Calculated properties

According to DFT-PBE, TiVSi4 (F222) (-2% biaxial strain in the (100) plane) has a density of states within about 0.2 eV of the Fermi energy of 0.303 states/eV per atom, a strain energy per atom of 13.76 meV/atom and a mean in-plane normal stress in the tension-positive convention of -8.788 GPa.